DFT results

| Crystal | Symmetry | Case | Theory | Wave-like tunneling fraction of the lattice thermal conductivity at 300 K from the Boltzmann transport equation in r2SCAN with the mass of one element altered [%] | Relative weight of four-phonon processes in the scattering of heat-conducting phonons at 300 K after changing the mass of one atomic species (r2SCAN Boltzmann transport) [%] | Mean free path Λ50 at which the normalized cumulative κ_lat reaches 0.5 (r²SCAN BTE, one element's mass modified, T = 300 K) [nm] | BTE-calculated LTC along the a axis at 300 K using r2SCAN with one element assigned a different mass [W m-1 K-1] | r2SCAN lattice thermal conductivity κ_lat in the b direction at 300 K from the Boltzmann transport equation with one element's mass altered [W m-1 K-1] | κph ∥ c (300 K, phonon BTE, DFT-r2SCAN, modified mass for one element) [W m-1 K-1] |
|---|---|---|---|---|---|---|---|---|---|
| BiTaNb2S6 | P6322 | temperature: 300, mass of: Nb, mass: 180.9 | Boltzmann equation in r²SCAN, with Nb's mass set to 180.9 | 2.01 | 6.2 | 58.1 | 9.90 | 9.90 | 2.90 |